Simulation summary

At the r2SCAN+D3(BJ) level, C12H16Cl2AuN4O2 [P-1] (-1.6% biaxial strain in the (001) plane) shows a distance from chlorine to the furthest atom in its first coordination sphere of 2.661 angstrom and a relative change in the (001) interplanar spacing of 1.211 %.
According to HSE06+D3, BClBrI [P21/m] (-1% biaxial strain in the (010) plane) has a distance from chlorine to the furthest atom in its first coordination sphere of 1.728 angstrom.
At the HSE06+D3 level, C5H14ClN3 [P21/c] (at 4 GPa) shows a distance from chlorine to the furthest atom in its first coordination sphere of 2.242 angstrom and a volume strain εV of -16.61 %.
According to HSE06+D3, C14H18Au2Cl4N2 [C2/m] (+1.5% biaxial strain in the (001) plane) has a distance from chlorine to the furthest atom in its first coordination sphere of 2.730 angstrom and a relative change in the (001) interplanar spacing of -0.540 %.
According to rev-vdW-DF2, HfCl4 [P2/c] (+2% biaxial strain in the (001) plane) has a distance from chlorine to the furthest atom in its first coordination sphere of 2.660 angstrom and a relative change in the (001) interplanar spacing of -0.914 %.
At the r2SCAN+D3(BJ) level, CH2ClI [Pna21] (at 2 GPa) shows a distance from chlorine to the furthest atom in its first coordination sphere of 1.764 angstrom and a volume strain εV of -14.40 %.
According to r2SCAN+D3(BJ), C10H10Cl4N2Pt [C2/m] (at 3 GPa) has a distance from chlorine to the furthest atom in its first coordination sphere of 2.749 angstrom and a volume strain εV of -10.31 %.